First-principles data

Within GGA-PBEsol, an SnS-type monolayer of GeS (at +2% strain along the armchair axis with the other axis held, relaxed from a polar start) (remark: not checked against measurements) is found to have an armchair-direction 2D stress (positive in tension) of 0.45 N/m and a σ_zigzag (2D, tension positive) of 0.53 N/m. Within r²SCAN, an SnS-type monolayer of SnS (at -4% biaxial strain, relaxed from a polar start) (remark: not checked against measurements) is found to have an armchair-direction 2D stress (positive in tension) of -1.32 N/m and a σ_zigzag (2D, tension positive) of -2.61 N/m.